Computed values

formula; space group; functional; refractive index at 589 nm (across c); refractive index at 589 nm (along c)
RbNbSi₃O₉; P6̄c2; r2SCAN shifted to the HSE06 gap; 1.70; 1.75